Calculated properties

Task: estimate the DFT-r2SCAN result for a neutral Mg-on-Pt antisite defect (Mg$_{Pt}$) (site 3 of 5) in AgPt$_{12}$Mg$_3$ (P4/mmm) (32 atoms per supercell).
Answer: mean outward relaxation of the nearest neighbours around the defect -0.013 Å and largest host-atom relaxation distance 0.044 Å

Task: estimate the DFT-PBEsol result for the (100) orthorhombic NiSe$_2$ surface (7.3 Å thick film).
Answer: DOS within ~0.2 eV of E$_F$ 0.764 states/eV per atom

Q: What does HISS+SOC give for MgBiO3 (R-3)?
A: The computed minimum direct energy gap is 2.769 eV and the hole effective mass (harmonic mean over directions) is 1.473 m_0.

Task: estimate the GW (G0W0 from r2SCAN) result for a (10-10) film of NaSrBi (about 7 Å thick (on the ordered crystal's own axes), with Ba for the outermost Sr).
Answer: computed minimum direct energy gap 1.039 eV